Calculated properties

- reaction CH₃C(O)₂CHC(CH₃)O* + O* → CH₃C(O)₂CHC(CH₂)O* + OH* on the Ir(100) surface: harmonic transition-state theory on rev-vdW-DF2 (remark: this method missed its lab check on barriers) log10 of the forward rate constant in s⁻¹ (200 °C, per site at unit coverages) 4.9, log10 of the forward rate constant in s⁻¹ (300 °C, per site at unit coverages) 6.3, log10 of the forward rate constant in s⁻¹ (400 °C, per site at unit coverages) 7.4, log10 of the backward rate constant in s⁻¹ (300 °C, per site at unit coverages) 0.4